α-cristobalite SiO₂(101) surface with 4.9 single silanol groups per nm², C atom (in C3H9NSi; bonded to 3 H and N; one of 2 alike) of the adsorbed product of the step O-SiMe2(NMe2)* + H → O-SiMe(NMe2)* + CH4 (earlier: SiMe2(NMe2)2 binds at O-H and loses NMe2 as HNMe2), surface coverage 0.61 nm⁻² by r2SCAN ΔSCF on r2SCAN+rVV10 geometries (remark: not checked against measurements; the product may have lower forms) => core-level C 1s binding-energy shift (relative to C bonded to 3 H and N in gaseous SiMe2(NMe2)2) 0.21 eV, initial-state part of the C 1s shift (relative to C bonded to 3 H and N in gaseous SiMe2(NMe2)2) 0.83 eV, final-state (screening) part of the C 1s shift (relative to C bonded to 3 H and N in gaseous SiMe2(NMe2)2) -0.62 eV